Calculations on the fourth transition state in the aqueous cleavage of the Si-N bond of SiF3-NHBH2 (a cluster model of SiBN) by acid hydrolysis with H3O⁺ (3 further explicit waters, etchant at 1 mol/L, associative path; at this point: Si-N breaks and H transfer) with B3LYP-D4/C-PCM yield an interatomic distance r(Si-N) for the bond to the departing group of 2.906 Å and an absolute value of the imaginary frequency of 96 1/cm.
With B3LYP-D4/C-PCM, we obtain for the second transition state of water-phase Si-N scission in the silicon nitride model Si(NH2)2(OH)-NHSiH3 by F⁻ (no further explicit waters, etchant at 1 mol/L, associative path; at this point: Si-N breaks and H transfer) an interatomic distance r(Si-N) for the bond to the departing group of 2.633 Å and an absolute value of the imaginary frequency of 184 1/cm.
Calculations on the fourth transition state in the aqueous cleavage of the Si-N bond of Si(NH2)(OH)2-NH2 (a cluster model of silicon nitride) by two HF (3 further explicit waters, etchant at 1 mol/L, its parts already together, associative path; at this point: Si-N breaks) with B3LYP-D4/C-PCM yield an interatomic distance r(Si-N) for the bond to the departing group of 2.932 Å and an absolute value of the imaginary frequency of 121 1/cm.
Calculations on the gas-phase reaction SiH3N(CH3)2 + CH3C(O)OH → SiH3OC(CH3)(O) + HN(CH3)2 with ωB97X-D3(BJ) yield a R_Si–N (reacting bond in reactant 1) of 1.72 Å, a first-reactant Mayer bond order for the Si–N bond that undergoes reaction of 1.11, a Hirshfeld charge of Si in the first reactant of 0.34 e, a length of the hydrogen–oxygen bond that reacts in the second reactant of 0.97 Å and a H–O Mayer bond order in the second reactant (reacting bond) of 0.95.
Calculations on the first transition structure in the reaction where H3PO4 cleaves the Si–N bond of SiF3–NHSiH3 (a molecular model of silicon nitride) in water (4 further explicit waters, etchant at 1 mol/L, associative path; at this point: Si-O forms) with B3LYP-D4/C-PCM yield an interatomic distance r(Si-N) for the bond to the departing group of 1.669 Å, an absolute value of the imaginary frequency of 31 1/cm, a length of the forming Si–O bond of 2.685 Å and a bond angle between the attacking and departing groups of 79 degrees.
Calculations on the fifth intermediate in the aqueous cleavage of the Si-N bond of SiF2-NH in the ring SiF2NH(SiH2NH)3 (a cluster model of silicon nitride) by HF (3 further explicit waters, etchant at 1 mol/L, associative path; at this point: adduct) with B3LYP-D4/C-PCM yield an interatomic distance r(Si-N) for the bond to the departing group of 1.952 Å, a new Si–O bond length of 1.741 Å and an entering group–reaction centre–leaving group bond angle of 87 degrees.
With B3LYP-D4/C-PCM, we obtain for the first intermediate in the aqueous cleavage of the Si-N bond of Si(OSiH3)2(NH2)-NHSiH3 (a cluster model of silicon oxynitride) by H2PO4⁻ (3 further explicit waters, etchant at 1 mol/L, associative path; at this point: adduct) an interatomic distance r(Si-N) for the bond to the departing group of 1.733 Å.
Calculations on the third transition state in the aqueous cleavage of the Si-N bond of SiH(OH)2-NHSiH3 (a cluster model of silicon nitride) by F⁻ with NH4⁺ (3 further explicit waters, etchant at 1 mol/L, its parts already together, associative path; at this point: Si-N breaks and H transfer) with B3LYP-D4/C-PCM yield an interatomic distance r(Si-N) for the bond to the departing group of 2.117 Å and an absolute value of the imaginary frequency of 749 1/cm.